First-principles data

formula, symmetry, case, theory, result
As3 Rh4 Sb1 Se4, #146, -, SevenNet-l3i5+D3(BJ) (machine-learned potential), B0 139 GPa
chalcopyrite CuInS2, I-42d, -, PET-MAD-S 1.6 (machine-learned potential), lowest zone-center optical phonon frequency (negative if imaginary) 63.73 cm-1
S3 Sn2 Sr1, #139, -, DFT (r2SCAN), reflectivity at 589 nm 44.35 %; n(589 nm) 4.009; 589 nm extinction coefficient 1.930; n(193 nm) 1.616; 193 nm extinction coefficient 1.519
Al6 As1 P5, #115, -, DFT (PBEsol), directionally averaged long-wavelength refractive index 2.915
Al1 N2 Sc1, #115, 8 GPa, DFT (r2SCAN), a-axis lattice constant 3.213 Å; c 4.602 Å; density ρ 3.493 g/cm^3; mean nearest-neighbour (NN) spacing 1.941 Å; shortest Sc nearest-neighbour distance 2.056 Å; first-shell Sc bond distance (max.) 2.056 Å
Ba2CaSnSe3S, Pm, -, optPBE-vdW, E_f -1.74 eV per atom
Ag2 F5 Sc1, #71, -, DFT (PBEsol), total (electronic + ionic) dielectric constant 10.8
CoPtW2P4, P-3m1, -, PBEsol+DMFT, largest long-lived d-shell local moment in the paramagnetic state 0.086 μ_B; largest instantaneous d-shell moment m_inst 1.313 μ_B; ratio of the quasiparticle effective mass to the band mass 1.080
HfZr2PbO8, I-42m, -, DFT (r2SCAN), volume per atom 11.7 Å^3/atom
CdPbSnSe3, P3m1, -, PET-MAD-S 1.6 (machine-learned potential), c44 26.23 GPa; ν_VRH 0.329; aggregate compressional wave velocity VP 3.416 km s⁻¹; transverse wave speed cT in a polycrystalline solid 1.726 km s⁻¹; θD from elastic constants 193.0 K
TlIO3, R3m, -, hybrid DFT (HSE06), calculated band gap 4.07 eV
Al3 As2 Sb1, #44, +4.5% equibiaxial strain in (010), DFT (PBEsol), ΔE vs. the undeformed cell 39.46 meV per atom; average of the two in-plane principal stresses (tension taken as positive) 5.400 GPa